First-principles data

| compound | space group | method | result | lab value |
|---|---|---|---|---|
| PdSi | Cmcm | r2SCAN | ρ_calc 7.233 g/cm³; average nearest-neighbor distance 2.413 Å; lattice parameter along the a axis 3.012 Å; b-axis length 8.769 Å; c-axis length 4.676 Å; average nearest-neighbor distance at the 5-coordinate Pd site 2.466 Å | PdSi (MnP type, Pnma): density 7.62 g/cm³ (X-ray density) |
| ordered ZnSe0.5Te0.5 | R3m, no. 160 | r2SCAN | ρ_calc 5.468 g/cm³; average nearest-neighbor distance 2.516 Å; lattice parameter along the a axis 4.171 Å; c-axis length 40.79 Å; average nearest-neighbor distance at the 4-coordinate Zn site 2.554 Å | - |